First-principles data

When La₈CoTe₇ (space group Fm-3m) is calculated with r2SCAN+rVV10, the largest atom-resolved magnetic moment is 1.11 Bohr magnetons, the saturation magnetic polarisation Js is 0.00 T, the abs((N_↑ − N_↓)/(N_↑ + N_↓)) at EF is 0.00 % and the min(E_non-FM) − EFM is -35 meV per magnetic atom. When Na₃NiHfV₃O₁₂ (space group Ia-3) is calculated with r2SCAN, the mean atomic volume is 12.2 Å³ per atom.